First-principles data

HSE06 + spin-orbit coupling predicts that holes in C12H12Br2CdN2O2 in #2 (remark: The holes are so heavy that they may hop rather than move in bands, which the calculation assumes) has a (S²σ/τ)_max at T = 300 K of 7.2 ×10¹⁰ W/(m K² s), a (S²σ/τ)_max at T = 600 K of 13 ×10¹⁰ W/(m K² s) and a (S²σ/τ)_max at T = 900 K of 15 ×10¹⁰ W/(m K² s).
r2SCAN gives BaSc(PO4)2 in #164 (remark: has imaginary modes; may be too low, without LO-TO splitting) a highest phonon frequency ω_max of 1091 cm⁻¹.
HSE06 + spin-orbit coupling predicts that electrons in Cu2MgSiSeS3 in Cm has a (S²σ/τ)_max at T = 300 K of 10 ×10¹⁰ W/(m K² s), a (S²σ/τ)_max at T = 600 K of 33 ×10¹⁰ W/(m K² s) and a (S²σ/τ)_max at T = 900 K of 62 ×10¹⁰ W/(m K² s).
r2SCAN+rVV10 predicts that Mn3Si2Te6 in #163 (absolute temperature 300 K) has an a-axis κph within one 100 nm crystallite of 1.2 W/m-K, a lattice thermal conductivity κL of an individual 100 nm crystallite along the b axis of 1.2 W/m-K and a κL along c in a single 100 nm grain of 0.78 W/m-K.
r2SCAN predicts that AgZn2BO4 in I-42m has a high-frequency relative permittivity of 4.31, a vibrational part of the static dielectric constant of 5.94, a n of 2.08, a birefringence δ of 0.052, a reflectivity below the band gap of 0.122 and a clamped-ion polarisability of 10.4 Å³ per formula unit.
r2SCAN predicts that Hf5BN4 in I4/m has a S11 + S12 at 0 K of 1.73 1/TPa, a S13 at 0 K of -0.37 1/TPa and a S33 at 0 K of 2.01 1/TPa.
r2SCAN gives Sr2Al6O11 in #58 a one-dimensional r.m.s. amplitude of vibration of strontium atoms at 298 K of 0.092 Å, a one-dimensional r.m.s. amplitude of vibration of aluminum atoms at 298 K of 0.064 Å and a one-dimensional r.m.s. amplitude of vibration of oxygen atoms at 298 K of 0.083 Å.
HSE06 + spin-orbit coupling gives n-type carriers in Ba2YInO5 in #36 a (S²σ/τ)_max at T = 300 K of 2.6 ×10¹⁰ W/(m K² s), a (S²σ/τ)_max at T = 600 K of 7.2 ×10¹⁰ W/(m K² s) and a (S²σ/τ)_max at T = 900 K of 13 ×10¹⁰ W/(m K² s).